[PBE+D3(BJ)] hexagonal Na2LiSbO4 (space group P-6m2, #187), In(Li), under -1% of biaxial strain in the (0001) plane (on the ordered crystal's own axes), 1 in 4 (remark: doubtful: it includes the strain energy of another functional's geometry): substitution energy = -0.61 eV
[HSE06@PBE] Ga3AlPAs3 (space group Cm), (010) surface, 6.0 Å film: IP = 5.61 eV
[DFT-PBEsol] orthorhombic Sr3ZrHf2O9 (space group Cmmm, #65): E_f = -3.44 eV atom⁻¹
[DFT-PBE] rhombohedral PtNiTe2 (space group R3m, #160), (11-20) surface, 3.9 Å film: IP = 4.98 eV
[PET-MAD-S 1.6 (machine-learned potential)] SnGe3 (space group R3m), neutral H interstitial, 28-atom cell, Sn-rich: energy of formation = 0.88 eV
[DFT-PBE] Al2PAs (space group R3m), (11-20) surface, 7.9 Å film: electron affinity χ = 4.27 eV
[DFT (LDA)] BP (space group P63/mmc), sheet, 3 layers: energy of cleavage = 0.17 J m-2
[DFT-r2SCAN] PbHgS2 (space group R3m), (11-20) surface, 6.1 Å film: specific surface energy = 0.26 J m-2